DFT results

compound & space group & case & method & remark & result \\
\hline
rhombohedral CdHg$_{6}$Te$_{7}$ & R3m & - & r2SCAN & without LO-TO splitting & highest zone-center phonon 147 cm⁻¹ \\
monoclinic MgBeCd$_{4}$Se$_{2}$Te$_{4}$ & C2 & -1% uniaxial deformation along [010] & PET-MAD-S 1.6 (machine-learned potential) & - & volume 30.2 Å³ per atom \\